Computed values

compound  space group  case  functional  remark  result  experiment
Sr2HfZrO6  I4/m  -  DFT-PBE  -  volume 14.1 Å3/atom  -
InGaS3  R3c  (11-20) surface, film 9.5 angstroms in thickness  MACE-MPA-0+D3(BJ) (machine-learned potential)  -  E_surf 0.55 J/m^2  -
TiNbAlC  P-3m1  (10-10) surface, 8.0 Å film  DFT-PBEsol  -  electron work function 4.01 eV  -
La4BiSb3  Pm-3m  Bi_Sb^{0}, vs. pure elements, 32 atoms/cell  DFT-PBE  -  E_form 0.42 eV  -
In2GaP3  I-4m2  (100) surface, film 4.0 angstroms in thickness  HSE06@PBE  -  VBM depth below vacuum 5.76 eV  -
rock-salt magnesium selenide  -  (001) surface, film 16.3 angstroms in thickness  PW91  -  VBM depth below vacuum 5.23 eV  -
Si2N2O  Cmc21  (110) surface, 9.4 Å film  DFT-PBEsol  -  E_vac − E_CBM 3.13 eV  -
Pb3S2Se  P-3m1  (11-20) surface, film 4.2 angstroms in thickness  WC  doubtful: it includes the strain energy of another functional's geometry  E_surf 0.26 J/m^2  -
RbYCdN2  P222  -  DFT-PBEsol  doubtful  harmonic average of the effective mass of holes over crystal directions 2.612 m0  -
hafnium zirconate (HfZrO4)  P-4m2  V_Zr^{0}, vs. pure elements, 24 atoms/cell  MACE-MPA-0+D3(BJ) (machine-learned potential)  -  E_form 16.14 eV  -
In3Al2As5  R3m  In_Al^{0} (site 1 of 2), vs. pure elements, 40 atoms/cell  DFT (r2SCAN)  -  E_form 0.35 eV  -
GeSiN2O  P21  (100) surface, film 4.8 angstroms in thickness  HSEsol  -  theoretical band gap Eg 4.16 eV  -
sodium metabismuthate (NaBiO3)  R-3c  -  DFT-PBEsol  -  me* 0.68 m0  -
Al4P3As  Amm2  P_As^{0}, -1.2% biaxial (001) strain, 32-atom supercell, elemental reference states  MACE-MPA-0 (machine-learned potential)  -  E_form -0.41 eV  -
NaLiLa2Ti4O12  I4/mmm  -  DFT (r2SCAN)  -  theoretical band gap Eg 2.42 eV  -
θ-aluminum(III) oxide  C2/m  (100) surface, film 5.8 angstroms in thickness  PBE+D3(BJ)  -  E_vac − E_CBM 2.76 eV  Al2O3 (phase not stated): electron affinity 1.92 eV
defect stannite zinc gallium sulfide  -  (101) surface, film 13.9 angstroms in thickness  PBE+D3(BJ)  -  VBM depth below vacuum 6.07 eV  -
RuRh2CoAl4  P4mm  -  DFT-PBEsol  -  formation energy -0.87 eV/atom  -
RbMnTe2  I-4m2  (100) surface, 6.5 Å film  AM05  -  D(E) averaged from about 0.2 eV below to about 0.2 eV above EF 0.368 states/eV per atom; spin polarization around the Fermi energy 90.20 %; maximum local spin moment 4.520 μ_B  -
Sn3CuO4  P4mm  Al_Cu, substituted fraction x = 1/4  SevenNet-l3i5 (machine-learned potential)  doubtful: it includes the strain energy of another functional's geometry  substitution energy -3.79 eV  -
layered hexagonal aluminium nitride  P63/mmc  (0001) surface, film 10.5 angstroms in thickness  DFT-PBEsol  -  E_vac − E_CBM 1.97 eV  AlN (phase not stated): electron affinity 1.9 eV (clean surface, approximate)
AlI3O9  P63  -  HSE06@PBE  -  theoretical band gap Eg 4.73 eV  -
Zr2TiPdSi4  Pm  Ga_Si (site 2 of 4), with 25% gallium  rSCAN  -  D(E) averaged from about 0.4 eV below to about 0.4 eV above EF 0.534 states/eV per atom  -
B2 CoFe  Pm-3m  -  DFT (r2SCAN)  -  formation energy -0.24 eV/atom  -